O1 Sb2 Se2 (space group C2/m)
functional: strained cells' levels (r²SCAN, without spin-orbit coupling)
electrons' deformation potential: 3.1 eV

calcio-olivine (dicalcium silicate)
functional: strained cells' levels (r²SCAN, without spin-orbit coupling)
electrons' deformation potential: 1.5 eV